First-principles data

the aqueous cleavage of the Ge-N bond of GeF3-NHGe(OH)3 (a cluster model of the oxidised surface of a nitride of Ge) by HCl (3 further explicit waters, etchant at 1 mol/L, its parts already together, associative path) was studied in ωB97M-V/C-PCM//B3LYP-D4 (remark: this method missed its lab check), where its ΔG(separated reactants → adduct Int4) at 25 °C equals -39.2 kJ/mol and its relative Gibbs energy of the post-reaction complex (25 °C, separated reactants as zero) equals -56.5 kJ/mol.